Computed values

Crystal, Symmetry, System, Theory, Computed smallest direct gap [eV]
BaMg2Bi2, #164, "biaxially strained by +3% in the (0001) plane, cell otherwise fixed", PBE, 0.327